Within PBE, the niobium zirconium chromium nitride NbZrCrN3 (P3m1) is found to have a crystallographic density Dx of 7.293 g/cm^3, an average nearest-neighbor distance of 2.163 Å, a cell parameter a of 3.134 Å, a lattice parameter c of 14.89 Å and an average distance from the Nb site to its 6 nearest neighbors of 2.219 Å.